Simulation summary

Within ωB97M-V//PBE0-D3(BJ), the gas-phase reaction MoCl5(PH3) → MoCl5 + PH3 (remark: this method missed its lab check) is found to have a free energy change ΔG for the reaction at 298 K, 1 bar of 16 kJ mol⁻¹, a free energy change ΔG for the reaction at 500 K, 1 bar of -15 kJ mol⁻¹ and a free energy change ΔG for the reaction at 700 K, 1 bar of -46 kJ mol⁻¹.